Simulation summary

Compound, Symmetry, Functional, Result
Ag2Au8Sb, P4/mmm, r2SCAN, electronic DOS at the Fermi energy 0.33 per eV per atom
Mo3Rh2Pt2, P-1, r2SCAN, CIELAB lightness 85; redness (a*) 0.00; CIELAB b* 0.00; CIELAB chroma C* 1
BiPdSe3Y, Cmcm, r2SCAN+rVV10, "resistivity × MFP, worst axis 688 ×10⁻¹⁶ Ω m²"
Ag3LaZn2, Cmcm, r2SCAN, 5d orbital population per La atom (occupied states) 2.4; DOS-weighted average of E − EF over occupied La 5d states -2.08 eV; 4f orbital population per La atom (occupied states) 0.2; DOS-weighted average of E − EF over occupied La 4f states -1.78 eV; 4d orbital population per Ag atom (occupied states) 9.8; DOS-weighted average of E − EF over occupied Ag 4d states -5.21 eV
Au6InPd12, R-3, r2SCAN, average volume per atom 15.9 Å³ per atom
C8H24InPSi2, P-1, r2SCAN+rVV10, In-site Vzz -26.4 ×10²¹ V/m²; EFG asymmetry parameter η at the In site 0.83; In quadrupolar coupling constant CQ (absolute value) 493 MHz; frequency of the uppermost In NQR line 77.3 MHz; P-site Vzz 2.13 ×10²¹ V/m²; EFG asymmetry parameter η at the P site 0.97
C11H19Cl2NO3RuS2, P-1, r2SCAN+rVV10, splitting of the top two valence bands 0.00 eV
La3ZnAlS7, P63, r2SCAN, effective hole mass parallel to the ab plane 1.3 m₀; effective mass of holes in the c direction 1.6 m₀